According to PBEsol on HSE06 geometries, a defect pair of chlorine incorporated on the oxygen sublattice and an aluminum vacancy (ClO–VAl) in corundum (alumina) (charge state -1, total spin 1/2, approximate point group C1) has a total net spin on aluminum atoms of 0.00 electrons, a total net spin on chlorine atoms of 0.09 electrons and a total net spin on oxygen atoms of 0.90 electrons.